Computed values

- hexagonal Co4CuNi (P-6): r²SCAN cell parameter a 4.293 Å, unit cell dimension c 4.057 Å
- orthorhombic SSeZr (Pnma): r²SCAN V/N 22 Å³ per atom
- trigonal AgIn2Sc3(10-10) slab (P-3m1), 8.5 Å film: GGA-PBEsol work function φ 3.7 eV
- monoclinic GdS2 (P21/c): r²SCAN calculated gap between the highest occupied and lowest unoccupied levels 0.194 eV
- cubic Fe6N2NiPt (Fm-3m): LDA net magnetic moment μ 1.6 μ_B/atom
- monoclinic Mo2S5Se3Sn2 (Cm), nanosheet, 2 layers: HISS (remark: doubtful) conduction band minimum below the vacuum level 5.0 eV
- orthorhombic CHf2Ni(110) slab (Cmcm), 9.8 Å film: WC work function φ 2.9 eV
- tetragonal AgY4Zn(110) slab (P4/mmm), 5.0 Å film: r²SCAN electronic density of states near the Fermi level (within about 0.2 eV) 1.080 states/eV per atom